DFT results

1. monoclinic Rh7Sn3 (C2/m), 119Sn Mössbauer parameters: r²SCAN ⟨δ⟩ relative to CaSnO3 or SnO2 1.40 mm/s
2. Ba2RhIr3Sn4 (P-4m2), 119Sn Mössbauer spectrum: r²SCAN ⟨δ⟩ relative to CaSnO3 or SnO2 1.72 mm/s
3. rhombohedral Sn3P4 (R-3m), 119Sn Mössbauer parameters: r2SCAN+rVV10 ⟨δ⟩ relative to CaSnO3 or SnO2 2.28 mm/s
4. Ca2Mg3Sn4 (Cmce), 119Sn Mössbauer spectrum: r²SCAN ⟨δ⟩ relative to CaSnO3 or SnO2 2.24 mm/s
5. monoclinic Cs2Sn3Br8 (C2/m), 119Sn Mössbauer parameters: r2SCAN+rVV10 ⟨δ⟩ relative to CaSnO3 or SnO2 4.08 mm/s
6. orthorhombic Ba4AlSn3 (Pmm2), 119Sn Mössbauer parameters: r²SCAN ⟨δ⟩ relative to CaSnO3 or SnO2 1.98 mm/s
7. monoclinic CoSn6Sb (C2/m), 119Sn Mössbauer parameters: r²SCAN ⟨δ⟩ relative to CaSnO3 or SnO2 2.40 mm/s
8. orthorhombic Sc2CuSn6 (Cmmm), 119Sn Mössbauer parameters: r²SCAN ⟨δ⟩ relative to CaSnO3 or SnO2 2.17 mm/s
9. monoclinic Ta2RhIrSn2 (Pm), 119Sn Mössbauer parameters: r²SCAN ⟨δ⟩ relative to CaSnO3 or SnO2 1.35 mm/s
10. orthorhombic Y4GaSn3 (Pmm2), 119Sn Mössbauer parameters: r²SCAN ⟨δ⟩ relative to CaSnO3 or SnO2 1.85 mm/s
11. Ba2Rh4InSn3 (P-4m2), 119Sn Mössbauer spectrum: r²SCAN ⟨δ⟩ relative to CaSnO3 or SnO2 1.82 mm/s
12. La2PdPt3Sn4 (P-4m2), 119Sn Mössbauer spectrum: r²SCAN ⟨δ⟩ relative to CaSnO3 or SnO2 1.60 mm/s
13. monoclinic MnSn3(PO4)4 (Pm), 119Sn Mössbauer parameters: r²SCAN ⟨δ⟩ relative to CaSnO3 or SnO2 1.50 mm/s
14. monoclinic La6Cu2Sn7 (C2/m), 119Sn Mössbauer parameters: r²SCAN ⟨δ⟩ relative to CaSnO3 or SnO2 1.97 mm/s
15. monoclinic CuAu2Sn4 (C2/m), 119Sn Mössbauer parameters: r²SCAN ⟨δ⟩ relative to CaSnO3 or SnO2 2.45 mm/s
16. orthorhombic Pd2PtSn2 (Cmc21), 119Sn Mössbauer parameters: r²SCAN ⟨δ⟩ relative to CaSnO3 or SnO2 1.65 mm/s
17. monoclinic Co2PdSn4Se12 (C2/m), 119Sn Mössbauer parameters: r2SCAN+rVV10 ⟨δ⟩ relative to CaSnO3 or SnO2 1.60 mm/s
18. Ca2Ni4ZnSn3 (P-4m2), 119Sn Mössbauer spectrum: r²SCAN ⟨δ⟩ relative to CaSnO3 or SnO2 1.74 mm/s
19. K6Sn3As5 (Pmmn), 119Sn Mössbauer spectrum: r2SCAN+rVV10 ⟨δ⟩ relative to CaSnO3 or SnO2 1.97 mm/s
20. orthorhombic MgInSn3 (Ama2), 119Sn Mössbauer parameters: r²SCAN ⟨δ⟩ relative to CaSnO3 or SnO2 2.35 mm/s
21. orthorhombic CeRhSn2 (Cmcm), 119Sn Mössbauer parameters: r²SCAN ⟨δ⟩ relative to CaSnO3 or SnO2 1.86 mm/s
22. monoclinic HgSn3SbP (P21/m), 119Sn Mössbauer parameters: r2SCAN+rVV10 ⟨δ⟩ relative to CaSnO3 or SnO2 2.76 mm/s
23. tetragonal HfPt12Sn3 (P4/mmm), 119Sn Mössbauer parameters: r²SCAN ⟨δ⟩ relative to CaSnO3 or SnO2 1.42 mm/s
24. orthorhombic BaAuInSn2 (Imm2), 119Sn Mössbauer parameters: r²SCAN ⟨δ⟩ relative to CaSnO3 or SnO2 2.20 mm/s